formula  symmetry  case  method  remark  result
the gas-phase dissociative electron attachment e⁻ + MoH2Cl4 → MoHCl4 + H⁻  -  -  ωB97M-V//ωB97X-D3(BJ)  not checked against measurements; the neutral has a lower form  thermochemical threshold at 0 K 0.65 eV
Si(100)-(2×1) surface made up of H–Si–Si–NH2 dimers with all NH2 groups on one side of the row  -  band of the Si-H stretch of SiH bonded to three Si (3 modes per cell) at the reacting site after the step N-H* + HfCl4 → N-HfCl3* + HCl, A_cell = 1.2 nm²  PBEsol  the product may have lower forms  mean bond distance of the stretching bonds 1.505 angstrom
the reaction SiCl2CH3* → SiClCH3* + Cl* on Ru/Si-terminated CsCl-type RuSi(110)  -  -  harmonic transition-state theory on RPBE//rev-vdW-DF2  -  lg(k_fwd/s⁻¹) at 200 °C 4.6; lg(k_fwd/s⁻¹) at 300 °C 6.0; lg(k_fwd/s⁻¹) at 400 °C 7.0; base-10 logarithm of the per-site reverse rate constant in s⁻¹ at 300 °C and unit coverages 9.6
amorphous In-Zn mixed oxide with a molar In-to-Zn ratio of 1:2  -  Zn atom (bonded to 4 O; 2.79 Å from the defect) at interstitial H (charge +1; as a hydroxyl; nearest metals Zn at 2.5 Å, Zn at 2.6 Å, In at 2.6 Å, In at 2.6 Å and Zn at 2.8 Å)  HSE06 on r2SCAN geometries  such values missed their lab check; a learned potential made the glass  ⁶⁷Zn quadrupole coupling constant (C_Q) -11.8 MHz
Al2MgO4 spinel  -  sodium replacing aluminum  r2SCAN with HSE06 band edges  a further charge may be stable  most positive thermodynamically stable charge state 0.00 e; minimum stable charge state -2 e
Cl⁺ fragment ion production via e⁻ + AsF2Cl → AsF2 + Cl⁺ + 2e⁻ in the gas phase  -  -  r2SCAN-D4//ωB97X-D3(BJ)  not checked against measurements  thermochemical threshold at 0 K 16.55 eV
ZnGaInO4  P2/m, no. 10  complex of a zinc antisite on the gallium site and a zinc antisite on the gallium site, Ga and Zn ordered in rows, charge -1, spin 1/2, about Cs symmetry, nucleus: Zn with 4 O at 1.96 to 2.00 Å, 2.0 Å from the atom with the most spin  PBEsol on HSE06 geometries  -  ⁶⁷Zn quadrupolar coupling constant C_Q 9.56 MHz; site spin magnetisation (Voronoi-cell integration) 0.017 electrons
4H-SiC  P63mc  Si on C's site next to interstitial H, 4H polytype, charge +1, on the C site with 4 Si at 1.89 Å, atom: C with 4 Si at 1.85 to 1.90 Å, 3.1 Å from the defect  r2SCAN ΔSCF  such values missed their lab check  C 1s core-level shift relative to the same site in the perfect crystal 0.42 eV; C 1s core-level binding energy shift relative to the average over C sites in the perfect crystal 0.44 eV; initial-state C 1s binding-energy shift with respect to the corresponding site in the pristine crystal 0.52 eV; screening contribution to the C 1s binding-energy shift with respect to the corresponding site in the pristine crystal -0.10 eV
baddeleyite (ZrO2)  -  complex of fluorine replacing oxygen and hydrogen in an interstitial position, charge +1, spin 1/2, on the O site with 3 Zr at a mean 2.09 Å, about C1 symmetry, nucleus: O with 4 Zr at 2.11 to 2.31 Å, 2.11 Å from the atom with the most spin  HSE06  this charge is never the stable one  isotropic part of the ¹⁷O hyperfine tensor 0.00 MHz; anisotropic ¹⁷O hyperfine coupling constant b (A∥ = a + 2b) -7.45 MHz; nuclear quadrupole coupling constant of ¹⁷O 0.43 MHz; η 0.87; site spin magnetisation (Voronoi-cell integration) 0.081 electrons; local p-channel spin population (PAW-sphere projection) 0.020 electrons
amorphous In-Ga oxide (In:Ga = 1:5)  -  Ga atom (with a share of the trapped electrons; neighbours O at 1.88, 1.94, 1.95 and 1.99 Å; nearest metal Ga at 2.81 Å; 2.07 Å from the defect) at an O vacancy holding one H (charge -1; as H on metal; the missing O was bonded to 1 In and 3 Ga; nearest metals Ga at 1.5 Å, Ga at 2.1 Å, Ga at 2.1 Å, In at 2.3 Å and In at 3.5 Å)  r2SCAN  a learned potential made the glass; metals trap two of the electrons, and in HSE06 such forms are almost never as stable as charge +1  Δn_s in the atomic sphere relative to the same atom without the defect 0.05
MoOBr3* dissociation to MoOBr2* + Br* on C/Mo(110) with 8.9 C atoms/nm²  -  lateral cell area: 1.12 nm²  rev-vdW-DF2  this method missed its lab check on clean surfaces' barriers; the surface itself rearranges; an adsorbed state may be short-lived; the layer has a lower arrangement that the search missed; may include a further rebuilding of the surface  E_TS − E_IS, with the adsorbed reactant as initial state 0.03 eV
NiAl  Pm-3m  free-standing 3.04 nm thick (110) film, 15 atomic layers, 300 K, current along [1-10]  RPBE on rescaled r2SCAN geometries  not checked against measurements  width-normalised Sharvin conductance G_Sh/W 35.3 G₀/nm; ballistic conductance per unit area 0.885 ×10¹⁵ S/m²; specific ballistic conductance (G/A) divided by its bulk value 0.887; conductivity normalised by its bulk value at the same constant τ 0.800
gas-phase reaction Ta(CH3)3Cl2 → Ta(CH2)(CH3)Cl2 + CH4  -  -  transition-state theory on CCSD(T)//PBE0-D3(BJ) with Lindemann falloff  the same calculation in ωB97M-V missed its lab check on main-group rates  log10 k(T, p) in s⁻¹ for T = 300 °C, p = 100 Pa, bath gas N2 -0.4
3C polytype of SiC (F-43m) with tellurium substituting for 3.12% of the silicon at a dopant density of 1.5×10²¹ cm⁻³  -  neutral dopants in a periodic supercell, lattice constants fixed at the undoped r2SCAN values, -43m site symmetry, without SOC  TASK on r2SCAN geometries  not checked against measurements; another form is close in energy, and other methods may prefer it  mean energy of the Te s level in the conduction band (above the valence band edge) 3.77 eV; bottom of the Te s level in the conduction band (above the valence band edge) 3.62 eV; top of the Te s level in the conduction band (above the valence band edge) 3.87 eV; filling of the Te s level in the conduction band 0.0 %; share on Te of the Te s level in the conduction band 28 %
Ge(100)-(2×1), with one OH and one H on each dimer, and every OH on the same side of the row  -  gain peak (mostly the antisymmetric N-C stretch of CH3 bonded to N) in the infrared difference spectrum (after less before, reacting groups only, field normal to the surface, 20 cm-1 line width) of the step O-H* + Hf(NMe2)4 → O-Hf(NMe2)3* + HNMe2, 1.3 nm² cell  r2SCAN+rVV10  not checked against measurements; this method's intensities are noisy on Si and Ge, and weak ones by twofold or more; the product may have lower forms  increase in infrared intensity per cell (equivalent single line of the same height) 59 km/mol
Fe at the Cu(111)/β-Si3N4(0001) coincidence interface  -  lowest-energy interstitial position, area per solute 0.50 nm², commensurate at 9:1 surface cells, twist angle of 0°, in-plane strains of -0.3% and -0.3% in Si3N4  r2SCAN  not checked against measurements; an idealized interface, with no sites tried inside the Si3N4  solute segregation energy, referenced to a substitutional site in bulk Cu (negative values favour segregation) 0.35 eV
Ti vacancy in a stack of orthorhombic Hf0.5Zr0.5O2 between TiN(111) electrodes with 5.6 more O per nm²  -  electrode termination layer at interface 1, bonded to 3 N and 3 O atoms, sheet density 6.3×10¹³/cm²  r2SCAN  one site in one model; not checked against measurements  formation energy at the electrode's Fermi level (against hcp Ti) 1.34 eV
one Al atom on free-standing graphene with a single C vacancy, at 6% biaxial tension  -  where it lands, in a periodic sheet of 71 atoms  r2SCAN+rVV10  -  electron work function at the surface on the atom's side 4.83 eV
amorphous Al2O3 surface bearing 7.2 OH groups per nm²  -  reaction O-H* + MoO2Cl2 → O-MoO2Cl* + HCl at a full inhibitor layer of (dimethylamino)trimethylsilane (bound by SiMe3(NMe2) + H* → SiC3H9* + C2H7N; 2.7 per nm²), slab cell with a surface area of 1.11 nm²  r2SCAN+rVV10  one patch of a glass that a learned potential made; the slab has a lower form  q_Bader of the reacting O atom at the transition state -1.26 e; q_Bader of the reacting H atom at the transition state 0.50 e; q_Bader of the reacting Mo atom at the transition state 2.57 e; q_Bader of the reacting Cl atom at the transition state -0.57 e
gas-phase dissociative ionization e⁻ + ZnHEt → ZnEt + H⁺ + 2 e⁻  -  -  B2GP-PLYP-D3(BJ)//ωB97X-D3(BJ)  not checked against measurements  thermochemical threshold at 0 K 16.78 eV
gas-phase dissociative ionization e⁻ + Ir(Me-amd)(C2H4)2 → Ir(Me-amd)(C2H4) + C2H4⁺ + 2 e⁻  -  Me-amd: N,N'-dimethylacetamidinato  PBE0-D3(BJ)//ωB97X-D3(BJ)  not checked against measurements  thermochemical threshold at 0 K 12.41 eV
B2 AlRu  -  germanium replacing ruthenium  RPBE  not checked against measurements  triply degenerate eigenvalue of the elastic dipole tensor (> 0 for dilatation of the crystal) 4.6 eV
trimethylsiloxy-functionalized α-cristobalite SiO2(101) (2.4 OSiMe3 and 2.4 OH per nm²) with adsorbed N2O  -  not dissociated, surface concentration 0.61E14 cm-2  HSE06-D3//r2SCAN+rVV10  not checked against measurements; one of several forms of this termination; at best metastable, as a reacted form is lower in r2SCAN+rVV10  energy of adsorption, negative when adsorption is favorable -0.33 eV
In-Ga-Zn oxide (amorphous, 1:3:2 metal atomic ratio)  -  36 Ga atoms, defect-free, melt-quenched sample 7  r2SCAN  not checked against measurements; a learned potential made the glass  initial-state Ga 1s core-level shift (CLS) from the mean binding energy of all Ga sites, averaged over the 28 with 4 O nearest neighbours 0.01 eV; initial-state Ga 1s core-level shift (CLS) from the mean binding energy of all Ga sites, averaged over the 8 with 5 O nearest neighbours -0.02 eV
gaseous SnMe2Et  -  name: ethyldimethyltin  ωB97X-D3(BJ)  -  Hirshfeld charge q(Sn) 0.36 e; Hirshfeld partial charge on each Me ligand -0.13 e; sum of Hirshfeld atomic charges over the CH2CH3 ligand -0.11 e; Hirshfeld atomic spin population of tin 0.73; Hirshfeld spin population per CH3 ligand 0.09; ethyl group Hirshfeld spin population 0.10
H-terminated Si0.5Ge0.5(100)-(2×1) with one H per dimer atom  -  etch step (*Ge)2(*GeH)Si(OH) + H2O(g) → (*Ge)(*GeH)Si(OH)2 + *GeH (H2O breaking the Si-Ge back bond), fourfold-coordinated Si, initially 1.66 Å from O and 2.39/2.39/2.46 Å from its Ge neighbors, 2.39 Å bond dissociates, 1.22 nm² simulation cell  rev-vdW-DF2//r2SCAN+rVV10  not checked against measurements; one random arrangement of the alloy  adsorption energy E_ads before reaction (negative = exothermic) -0.49 eV; reaction energy from separated reactants to product -0.29 eV; ΔE_r for the best of the sites examined (separated reactants to product) -0.34 eV
reaction Mo((CH3)3CN)(N(CH3)2)* → Mo((CH3)3CN)* + N(CH3)2* on Si-terminated hexagonal MoSi2(10-11)  -  -  RPBE//rev-vdW-DF2  this method puts whole depositions too far uphill  surface reaction energy ΔE, each adsorbate in its own cell -0.81 eV
the reaction 7 Al(CH3CH(CH2)CH3)3(g) + Ti(N(CH3)2)4(g) → Al3Ti(s) + 4 Al(CH3CH(CH2)CH3)2(N(CH3)2)(g) + 13/2 CH3CH(CH3)CH3(g) + 13/2 CH3C(CH2)CH3(g)  -  -  CCSD(T) with measured sublimation enthalpies and rev-vdW-DF2's formation energy of the solid  -  heat of reaction at 298 K (ΔH) -1.43 eV
HfZrO4  Pc  Ge on Hf's site, polar orthorhombic phase, Hf and Zr in alternate (001) planes, charge +1, spin 1/2, about C1 symmetry, nucleus: Hf with 7 O at 2.09 to 2.25 Å, 3.7 Å from the atom with the most spin  DD-PBE0 on HSE06 geometries  -  site spin magnetisation (Voronoi-cell integration) -0.002 electrons
amorphous HfO2 with 6.7 OH per nm²  -  reaction Hf(NMe2)4 → HfC8H24N4(H)* (in which the surface's O-H bond parts, with what it took from the surface in brackets; Hf(NMe2)4 = tetrakis(dimethylamido)hafnium) at a full inhibitor layer of pivalic acid (bound by tBuCOOH + OH* → C5H9O2* + H2O; 3.3 per nm²), 1.19 nm² cell, gas at 10 Pa  transition-state theory on rev-vdW-DF2//r2SCAN+rVV10  not checked against measurements; an unconfirmed saddle; one patch of a glass that a learned potential made; with estimated vibrations  log10 k_fwd (k_fwd in s⁻¹, adsorbed reactant) at 250 °C -8.7
β-Si3N4(0001) (NH2: 6.0 nm⁻², NH: 6.0 nm⁻²)  -  etch step (*N)2(*NH)Si(OH) + H2O(g) → (*N)2Si(OH)2···*NH2 (H2O adding across the Si-N back bond (to *NH), with a neighbouring group of the surface as the proton's relay), 1.50 nm² slab model  rev-vdW-DF2//r2SCAN+rVV10  r2SCAN+rVV10 missed its lab check on barriers  activation energy from the adsorbed state 1.95 eV; barrier height relative to the separated reactants 1.42 eV; reverse barrier 0.44 eV
near-interfacial (V_O + 2 H) defect in the a-Al2O3/bixbyite In2O3(001) heterostructure  -  0.1 angstroms inside the Al2O3 (amorphous) from interface 1  r2SCAN  one site in one model; one charge is only metastable; the passivant doesn't stay bonded at the defect; the defect moves or rebonds away from this site; includes a wider rearrangement of the stack; an unsure charge correction; the same calculation in HSE06 missed its lab check  position of the +4/+3 defect level above the bixbyite In2O3 valence band maximum 2.61 eV